Computed values

With r2SCAN ΔSCF on r2SCAN+rVV10 geometries, we obtain for a surface O atom (bonded to 2 Hf; level with the adsorbate-free surface's top heavy atom) beside intact adsorbed SiMe2(NMe2)2 on bare, unpassivated (001) surface of the monoclinic polymorph of HfO₂ (coverage 0.95 per nm²) (remark: its lab check passed, but had no case like this; the surface is metastable, as it has a lower form; a bond of the surface opens) an O 1s core ionization energy (relative to the vacuum level of the surface with no adsorbate, calibrated using one experimental peak) of 534.96 eV, an O 1s CLS relative to the substrate component of -1.09 eV, an initial-state component of the O 1s binding energy shift with respect to the substrate line of -1.06 eV and a final-state component of the O 1s CLS (referenced to the substrate line) of -0.03 eV.

With HSE06 ΔSCF on r2SCAN+rVV10 geometries, we obtain for a C atom (in CH3AlClO3; bonded to 2 H, O and Al) of the adsorbed product of the step O-AlMeCl* + O3 → O-AlCl(CH2-OOOH)* (earlier: AlMe2Cl monomer binds at O-H and loses Me as CH4) on α-cristobalite SiO2(101) with 4.9 single silanols per nm² (coverage 0.61 per nm²) (remark: not checked against measurements; the product may have lower forms) a C 1s CLS (reference: C bonded to 3 H and Al in AlMe2Cl gas) of 1.19 eV.

Calculations on a shorted capacitor of polar (Pca21) Hf0.5Zr0.5O2 (001) between Ti-ended TiN(111) electrodes (8 cation planes thick, ordered alloy, rock-salt TiN strained to fit the film, abrupt single-domain model, polarization counted from cubic fluorite, with 1/2 O removed and 1/2 N added for each outermost cation at its top interface, polarized toward the top interface, at the interface that the polarization points toward) with r2SCAN+rVV10 (remark: not checked against measurements; the film became distorted at an interface; the film reconstructed here) yield an areal density of Zr(film)–Ti(electrode) contacts of 13.9 per nm², a minimum Zr(film)–Ti(electrode) interatomic distance d_min of 2.94 Å, an average contact length d_avg from zirconium in the film to titanium in the electrode of 3.37 Å, an areal density of Hf(film)–Ti(electrode) contacts of 11.4 per nm², a minimum Hf(film)–Ti(electrode) interatomic distance d_min of 2.95 Å and an average contact length d_avg from hafnium in the film to titanium in the electrode of 3.17 Å.

Calculations on the reaction WF5* → WF4* + F* (further dissociation; following WF6 → WF5* + F*; the grafted W is bonded to two O of the surface) on bare ZrO₂(1̄11) slab of the monoclinic polymorph (1.33 nm² cell) with r2SCAN+rVV10 yield a QTAIM (Bader) charge of the reacting O atom at the transition state of -1.22 e, a QTAIM (Bader) charge of the reacting W atom at the transition state of 3.19 e and a QTAIM (Bader) charge of the reacting F atom at the transition state of -0.73 e.